ZnGaCN3 (Cc) | r2SCAN+rVV10 | ρ$_{calc}$: 5.05 g cm⁻³ | signed distance to the hull of all other phases (positive above): 58 meV/atom | E$_{coh}$: 4.76 eV atom⁻¹
monoclinic AgFeF$_{5}$ (No. 15), (100) slab | r2SCAN+U (remark: perhaps lowered by a distortion) | surface energy: 0.57 J/m^2
tetragonal Mg$_{3}$O$_{2}$ (No. 139) | DFT (r2SCAN) | ΔE$_{f}$: -2.16 eV atom⁻¹
rhombohedral InCr$_{2}$W$_{2}$O$_{3}$F$_{9}$ (No. 155) | r2SCANh | calculated VBM–CBM gap: 2.60 eV